## surface reaction MoOCl4* + Si* → MoOCl3* + SiCl* on the Si-terminated Mo5Si3(110) surface
rev-vdW-DF2 results
remark: this method puts whole depositions too far uphill; a bond is so stretched that an adsorbate may be little more than its pieces
reaction energy (each species adsorbed separately): -1.05 eV

## amorphous HfO2 surface with an OH density of 6.7 nm⁻², reaction O-H* + SiMe2(tBu)(NMe2) → O-SiMe2(tBu)* + HNMe2 (SiMe2(tBu)(NMe2) = (tert-butyl)(dimethylamino)dimethylsilane), in-plane cell area 1.19 nm², pressure of the gas 10 Pa
transition-state theory on HSE06-D3(BJ)//r²SCAN+rVV10 results
remark: r2SCAN+rVV10 missed its lab check on sticking probabilities; one patch of a glass that a learned potential made
log10 of the net rate per site in s⁻¹, ignoring competing reactions (150 °C): -7.9
log10 of the net rate per site in s⁻¹, ignoring competing reactions (250 °C): -7.1
log10 of the net rate per site in s⁻¹, ignoring competing reactions (350 °C): -6.7
log10 of the net rate per site in s⁻¹, ignoring competing reactions (450 °C): -6.3

## free-standing (001) slab of tetragonal (P42/nmc) Hf0.5Zr0.5O2 with 6 cation layers, Miller indices referred to a 3.6 × 3.6 × 5.2 Å cell, alternating Hf and Zr planes, 1 O each replaced by 2 Cl per surface per 26 Å² cell
r²SCAN+rVV10 results
remark: not checked against measurements
energy of the crystal that it was cut from relative to the bulk monoclinic (P21/c) phase: 94.5 meV per cation

## amorphous In-Ga-Zn oxide (In:Ga:Zn = 1:1:2), O atom (bonded to 2 In and 2 Zn; 2.71 Å from the defect) at an O vacancy holding one H (charge +1; as H on metal; the missing O was bonded to 1 In, 1 Ga and 2 Zn; nearest metals Zn at 1.9 Å, Zn at 1.9 Å, In at 2.3 Å, Ga at 2.9 Å and Ga at 3.6 Å)
LAK on r²SCAN geometries results
remark: such values missed their lab check; a learned potential made the glass
quadrupole coupling C_Q of ¹⁷O: -1.73 MHz

## Si (elemental silicon), Cd interstitial (Cd(i)), charge +1, spin 1/2, about Td symmetry, nucleus: Si with 4 Si at 2.35 to 2.46 Å and 1 Cd at 2.80 Å, 2.8 Å from the atom with the most spin, mean of 6 alike
r²SCAN on HSE06 geometries results
remark: this charge is never the stable one; probably depends on the cell's size; the isotropic part lacks core polarization
isotropic ²⁹Si hyperfine coupling a: -17.3 MHz
axial ²⁹Si hyperfine coupling b (A∥ = a + 2b): 0.08 MHz

## amorphous multicomponent oxide with In, Ga and Zn cations in a mole ratio of 2:1:1, Zn atom (neighbours O at 1.92, 1.93, 2.01 and 2.02 Å; nearest metal Zn at 2.83 Å; 2.23 Å from the defect) at interstitial H (charge +1; as a hydroxyl; nearest metals Zn at 2.2 Å, Ga at 2.4 Å, Zn at 2.4 Å, In at 2.6 Å and In at 2.8 Å)
r²SCAN results
remark: not checked against measurements; a learned potential made the glass; without the cell's charged background, about 0.2 eV higher per unit of positive charge; with the core hole its sign may differ
initial-state Zn 1s binding-energy shift (relative to its element's mean in the defect-free film): 0.15 eV
initial-state Zn 1s binding-energy shift (relative to the same atom without the defect): 0.51 eV

## reaction Ti(N(CH3)2)2(C2H5)Cl* + H* → Ti(N(CH3)2)2Cl* + C2H6* on Al-terminated γ-TiAl(110)
r²SCAN+rVV10//rev-vdW-DF2 results
remark: the same calculation in rev-vdW-DF2 missed its lab check; the slab's lower magnetic state isn't used
activation barrier from the separately adsorbed reactants: 1.23 eV

## reaction [Ru(NH2OH)(H2O)5]³⁺ + NH2OH ⇌ [Ru(NH2OH)2(H2O)4]³⁺ + H2O in aqueous solution, ligand, in any protonation state: hydroxylamine
r²SCAN-D4/SMD//B3LYP-D4 with 12 explicit outer waters results
remark: the same calculation in ωB97M-V/SMD missed its lab check; the method's mean absolute error on like measurements is 1.9 log units
log10 of the binding constant at 25 °C: 8.8

## orthorhombic Ni3Sb, crystal structure from r2SCAN, cell edges a, c, b in order of increasing length
LAK results
ballistic conductance per area (across the (001) plane): 0.863 ×10¹⁵ S/m²
ballistic conductance per area (across the (100) plane): 0.980 ×10¹⁵ S/m²
ballistic conductance per area (across the (010) plane): 0.748 ×10¹⁵ S/m²
ballistic conductance per area (across the (110) plane): 0.927 ×10¹⁵ S/m²
ballistic conductance per area (across the (101) plane): 0.963 ×10¹⁵ S/m²
ballistic conductance per area (across the (011) plane): 0.803 ×10¹⁵ S/m²

## short-circuited Mo(110)/Hf0.5Zr0.5O2(001)/Mo(110) capacitor with a polar Pca2_1 film, 8 cation planes thick, ordered alloy, bcc Mo strained to fit the film, abrupt single-domain model, polarization counted from cubic fluorite, at the interface that the polarization points away from
r²SCAN+rVV10 results
remark: not checked against measurements
areal density of contacts from the film's Zr to the electrode's Mo: 13.9 per nm²
shortest length of contacts from the film's Zr to the electrode's Mo: 2.93 Å
mean length of contacts from the film's Zr to the electrode's Mo: 3.41 Å

## LiNbO3-type lithium metatantalate, As interstitial (As(i)), each chemical potential set to the energy per atom of the pure element
rev-vdW-DF2 with HSE06 band edges results
remark: a lower state may be missing; the guest may have taken a host atom's site; not checked against measurements
formation energy with Fermi level in mid gap: 1.15 eV
most stable charge with Fermi level in mid gap: 3 e

## OH-terminated amorphous SiO2 (4.1 OH nm⁻²), O atom (in O2S; bonded to S, and to Si of the surface; accepting an H bond from O) of reacted SO2 (inserted into a surface Si-O bond), θ = 0.69 nm⁻²
r²SCAN on r²SCAN+rVV10 geometries results
remark: one small patch, and a learned potential made the glass; the surface is metastable, as it has a lower form; other products may be lower
Bader charge of O (ground state): -1.42 e
Bader charge of O (with the core hole, counting its charge): -0.82 e
adsorbate's gain of Bader electrons with the core hole (which overstates the charge transfer): 0.27

## gas-phase ion-pair dissociation e⁻ + NiF3 → NiF2⁺ + F⁻ + e⁻
ωB97M-V//ωB97X-D3(BJ) results
remark: not checked against measurements
thermochemical threshold energy at 0 K: 10.74 eV

## short-circuited metal-ferroelectric-metal capacitor with (001)-oriented Pca21 Hf0.5Zr0.5O2 and RhAl(110) electrodes, 8 cation planes thick, ordered alloy, CsCl-type RhAl strained to fit the film, abrupt single-domain model, polarization counted from cubic fluorite, polarized from bottom to top, with one O moved from the film's outermost layer into the electrode at the top interface, one per 79 Å², neutral cell
LDA on r²SCAN+rVV10 geometries results
remark: not checked against measurements; an electrode reconstructed; the defect is spread over several sites; an unfinished lab check has two electrodes in the wrong order
energy to move that O into the electrode: 2.73 eV

## CH2CHCCH* + O* → CHCHCCH* + OH* step on the (10-15) surface of Ru
harmonic transition-state theory on RPBE//rev-vdW-DF2 results
log10 of the forward rate constant in s⁻¹ (200 °C, per site at unit coverages): -3.4
log10 of the forward rate constant in s⁻¹ (300 °C, per site at unit coverages): -0.6
log10 of the forward rate constant in s⁻¹ (400 °C, per site at unit coverages): 1.4
log10 of the backward rate constant in s⁻¹ (300 °C, per site at unit coverages): 1.4

## non-crystalline Si3N4 with 4.3 surface NH2 and 4.3 surface NH per square nanometer, reaction NH2* + toluidine → C7H8N* + NH3 (toluidine = p-toluidine), surface cell area 1.16 nm²
r²SCAN+rVV10 results
remark: its edge-sharing tetrahedra may be unusually reactive; one patch of a glass that a learned potential made; the slab has a lower form
length of the new Si-N bond in the product: 1.72 Å

## gas-phase oxidative addition Ru(C2H5)Cp(CO) + HI → RuH(C2H5)CpI(CO)
ωB97X-D3(BJ) results
remark: a species has a lower, rearranged form
I-H distance (broken bond, in the product): 2.55 Å
I-H Mayer bond order (broken bond, in the product): 0.04
Ru-I distance (new bond in the product): 2.66 Å
Ru-I Mayer bond order (new bond in the product): 0.90
Ru-H distance (new bond in the product): 1.57 Å
Ru-H Mayer bond order (new bond in the product): 0.75

## aqueous cleavage of the Si-O bond of SiF3-OAs(OH)2 (a cluster model of arsenic-doped oxide) by HF with H3O⁺, 3 extra explicit H2O, [preassociated etchant] = 1 M, associative mechanism
LC-ωPBE-D3(BJ)/SMD//B3LYP-D4 results
remark: this method missed its lab check
Gibbs energy of the reactant complex relative to the separated reactants (25 °C): 23.2 kJ/mol
Gibbs energy of the first transition state relative to the separated reactants (Si-F forms and H transfer, 25 °C): 36.6 kJ/mol
Gibbs energy of the first intermediate relative to the separated reactants (adduct, 25 °C): 11.1 kJ/mol
Gibbs energy of the second transition state relative to the separated reactants (2 H transfers, 25 °C): 20.3 kJ/mol
Gibbs energy of the second intermediate relative to the separated reactants (adduct, 25 °C): 18.8 kJ/mol
Gibbs energy of the third transition state relative to the separated reactants (Si-O forms, 25 °C): 31.7 kJ/mol

## tetragonal Ge2LaRh2 (I4/mmm), r2SCAN-optimized geometry
LAK + Boltzmann transport with a constant mean free path results
remark: not checked against measurements
transverse orbital magnetoresistance Δρ/ρ (averaged over three axes, with field times mean free path at 100 T nm): 0.72 %
transverse orbital magnetoresistance Δρ/ρ (averaged over three axes, with field times mean free path at 1000 T nm): 23 %
longitudinal orbital magnetoresistance Δρ/ρ (averaged over three axes, with field times mean free path at 100 T nm): 0.28 %
longitudinal orbital magnetoresistance Δρ/ρ (averaged over three axes, with field times mean free path at 1000 T nm): 11 %

## the aqueous conversion of [In(C2O4)(OH)(H2O)3] (octahedral, singlet, ligand bound by 2 carboxyl O) to [In(C2O4)(OH)(H2O)2] (trigonal bipyramidal, singlet, ligand bound by 2 carboxyl O), balanced by liquid water; ligand, in any protonation state: oxalate
PBE0-D3(BJ)/SMD//B3LYP-D4 with no outer waters results
remark: not checked against measurements
standard Gibbs energy change at 25 °C: 16.0 kJ/mol

## copper cluster containing 3 atoms, supported on tungsten(110), no chemical reaction with the support
RPBE results
remark: the same calculation in r2SCAN+rVV10 missed its lab check
energy of the heaped or upright form less the flat-lying form: 1.35 eV

## Pca2₁ HfO2 with 18.8% Sc on cation sites, compensated by vacancies on 4.69% of O sites, fully relaxed at zero stress, one Hf26Sc6O61 special quasirandom structure, uniform switching path that exchanges the polar and spacer layers
HSE06 on r²SCAN+rVV10 geometries results
remark: not checked against measurements; the polar phase is strongly distorted; a more distorted form of the stress-free polar phase is lower
switching barrier: 45.9 meV per formula unit

## Ni–Ta pair (neutral atoms, isolated), lowest-energy spin-unrestricted solution found
scalar-relativistic r²SCAN results
net number of unpaired spins (0.8 Å apart): 3
net number of unpaired spins (0.9 Å apart): 3
net number of unpaired spins (1 Å apart): 3
net number of unpaired spins (1.1 Å apart): 3
net number of unpaired spins (1.2 Å apart): 3
net number of unpaired spins (1.3 Å apart): 3

## bare wurtzite ZnO(10-10), ligand transfer O* + NbF5 → O-NbF4* + F*, which hands F to a top Zn atom (originally bonded to 3 O), 1.34 nm² cell
ωB97M-V//r²SCAN+rVV10 results
remark: not checked against measurements
adsorption energy before reaction (negative if bound): -3.07 eV
reaction energy (from the separated reactants to the product): -2.72 eV